DFT results

When LaLiIn5 (P4/mmm) is calculated with HSE06, the electronic density of states near the Fermi level (within about 0.4 eV) is 0.355 states/eV per atom.
When Cr substituting for Al in A15 Nb3Al (Pm-3n) (1 in 16) is calculated with HSE06 (remark: doubtful: the cell isn't fully relaxed), the electronic density of states near the Fermi level (within about 0.4 eV) is 0.947 states/eV per atom.
We ran r2SCAN+SOC on ScMo5 (Cmmm) and found that its electronic density of states near the Fermi level (within about 0.4 eV) is 0.603 states/eV per atom.
When AlB2-type scandium diboride is calculated with PBEsol, the electronic density of states near the Fermi level (within about 0.4 eV) is 0.297 states/eV per atom.
We ran OFR2 on a neutral W-on-Se antisite defect (W_Se) (next to 2 Ta and 1 W) in TaWSe4 (Pmma) (24-atom cell) and found that its electronic density of states near the Fermi level (within about 0.4 eV) is 0.322 states/eV per atom.
When a neutral interstitial Ar atom (Ar_i) in AuAg (P-3m1) (36-atom cell) is calculated with N12 (remark: doubtful), the electronic density of states near the Fermi level (within about 0.4 eV) is 0.304 states/eV per atom.
When a Sn dopant on an Y site (Sn_Y) in ThSi2-type yttrium disilicide (I41/amd) (1 in 10) is calculated with LDA, the electronic density of states near the Fermi level (within about 0.4 eV) is 0.449 states/eV per atom.
We ran HSE06 on a neutral Pt monovacancy (V_Pt) (4-fold site) in Ca2Pt3CuAl4 (P-4m2) (30-atom cell) and found that its electronic density of states near the Fermi level (within about 0.4 eV) is 0.379 states/eV per atom.
We ran rMS-RPBEl on In6As5Sb (P-1) and found that its electronic density of states near the Fermi level (within about 0.4 eV) is 0.460 states/eV per atom.
We ran optB88-vdW on W2TiMoTe8 (Pmm2) and found that its electronic density of states near the Fermi level (within about 0.4 eV) is 0.450 states/eV per atom.
When a B dopant on a C site (B_C) (site 6 of 7) in Hf2Ta3Nb2C7 (I4mm) (7.14% B) is calculated with r2SCAN, the electronic density of states near the Fermi level (within about 0.4 eV) is 0.281 states/eV per atom.
When Pt9Ag2Au4 (P-1) is calculated with SOGGA, the electronic density of states near the Fermi level (within about 0.4 eV) is 0.913 states/eV per atom.
We ran LDA on a Zr dopant on a Sc site (Zr_Sc) in ScPdIn5 (P4/mmm) (1 in 4) and found that its electronic density of states near the Fermi level (within about 0.4 eV) is 0.432 states/eV per atom.
When a Sc dopant on an Y site (Sc_Y) (next to 7 Pd) in Y4Pd3Cu (Pmm2) (1 in 16) is calculated with PBEsol, the electronic density of states near the Fermi level (within about 0.4 eV) is 0.680 states/eV per atom.
When an As dopant on an Al site (As_Al) in manganese aluminum (Pm-3m) (1 in 16) is calculated with r2SCAN, the electronic density of states near the Fermi level (within about 0.4 eV) is 0.543 states/eV per atom, the spin polarisation of the electronic states near the Fermi level is -42.79 % and the max. atomic spin moment ms is 3.366 Bohr magnetons.
When a neutral Hf monovacancy (V_Hf) (next to 5 Ge, 5 Hf and 5 Ti) in Hf5Ti5Ge6 (Amm2) (32-atom cell) is calculated with SG4, the electronic density of states near the Fermi level (within about 0.4 eV) is 0.637 states/eV per atom.